Simulation summary

barium arsenate (Ba3(AsO4)2) (R-3m, rhombohedral) was studied in AMSET without the carriers' screening of phonons (r2SCAN's bands fitted to HSE06's, with spin-orbit coupling), where its ratio of POP to total scattering rate for electrons in the pristine crystal at T = 900 K equals 99 %, its ratio of the maximum n-type power factor along the best axis to the worst-axis power factor at the same carrier concentration (AMSET, 900 K) equals 1.0, its n-type PF_max at 900 K (AMSET, best axis) equals 1.4 μW/(cm K²), its AMSET n-type conductivity at 900 K for n = 10¹⁹ cm⁻³ equals 7 S/cm and its μ_e (n = 10¹⁹ cm⁻³, 900 K, AMSET) equals 4 cm²/Vs.